{"compound": "trigonal InSiTe3", "space_group": "P-31m", "method": "G0W0@r²SCAN", "theoretical E_g,dir − E_g (G0W0, no excitonic effects) [eV]": 0.27}
{"compound": "hexagonal Sn5W8O22", "space_group": "P63/m", "method": "G0W0@r²SCAN", "theoretical E_g,dir − E_g (G0W0, no excitonic effects) [eV]": 0.06}
{"compound": "trigonal CaBeO2", "space_group": "P3121", "method": "G0W0@r²SCAN", "theoretical E_g,dir − E_g (G0W0, no excitonic effects) [eV]": 0.23}
{"compound": "RbInMo2O8", "space_group": "P-3m1", "method": "G0W0@r²SCAN", "theoretical E_g,dir − E_g (G0W0, no excitonic effects) [eV]": 0.01}